First-principles data

(1 2 0) PtZr3C surface [Pnma, orthorhombic] by r2SCAN+rVV10 -> specific surface energy 2.5 J m-2
(1 0 0) SnK4Se4 surface [Pnma, orthorhombic] by r2SCAN+rVV10 -> specific surface energy 0.3 J m-2
(4 1 1) AlMg8 surface [I4/mmm, tetragonal] by r2SCAN+rVV10 -> specific surface energy 0.8 J m-2
(0 1 1) CuSbTe surface [Pnma, orthorhombic] by r2SCAN -> specific surface energy 0.4 J m-2
(0 0 1) Co5Fe6Mn surface [Cmmm, orthorhombic] by r2SCAN -> specific surface energy 2.5 J m-2
(1 1 0) Pd5B2 surface [C2/c, monoclinic] by RPBE -> specific surface energy 1.3 J m-2
CdSiF6 [R-3], (02-21) surface by r2SCAN -> specific surface energy 0.6 J m-2
(0001) La5Sb3 surface [P63/mcm, hexagonal] by r2SCAN -> specific surface energy 0.8 J m-2
(1 0 0) Ag4CuLi3 surface [I4/mmm, tetragonal] by r2SCAN -> specific surface energy 0.8 J m-2
(1 1 0) WTa4 surface [I4/m, tetragonal] by PBEsol -> specific surface energy 2.9 J m-2
(0001) Cu3Pt2Lu surface [R3m, rhombohedral] by r2SCAN+rVV10 -> specific surface energy 1.9 J m-2
Pb15NiS48 [P1], (101) surface, no spin by r2SCAN+rVV10 -> specific surface energy 0.2 J m-2
witherite (BaCO3), (1 0 0) surface plane by r2SCAN+rVV10 -> specific surface energy 0.6 J m-2
(1 1 0) BeZn3Se4 surface [P-43m, cubic] by r2SCAN -> specific surface energy 0.4 J m-2
(2 4 -1) Sc3SbS surface [C2/c, monoclinic] by r2SCAN -> specific surface energy 0.9 J m-2
(10-13) Zn2Y3Li surface [P-3m1, trigonal] by r2SCAN (remark: perhaps lowered by a distortion) -> specific surface energy 1.1 J m-2